Calculated properties

sulfur interfacial diffusion at the coincidence-lattice interface of Cu(111) against Ta-terminated WC-type TaN(0001), 4:3 coincidence cell, rotation angle 30°, TaN strained by -0.6% and -0.6% / r2SCAN (remark: this method missed its lab check; an idealized interface) / segregation energy referenced to the solute's lowest-energy site in bulk Cu (negative values favor segregation): -1.04 eV
O GB diffusion in fcc Cu (along the Σ7 (321)[-111] symmetric tilt GB) / r2SCAN (remark: this method missed its lab check) / segregation energy referenced to the solute's lowest-energy site in bulk Cu (negative values favor segregation): -0.91 eV
Mg diffusion along the coincidence interface of Cu(111) with bcc Ta(110), commensurate 14:10 supercell, rotated 10.2°, with Ta strained 3.1%/-2.7% / PBEsol (remark: the same calculation in r2SCAN missed its lab check; an idealized interface) / segregation energy referenced to the solute's lowest-energy site in bulk Cu (negative values favor segregation): -0.17 eV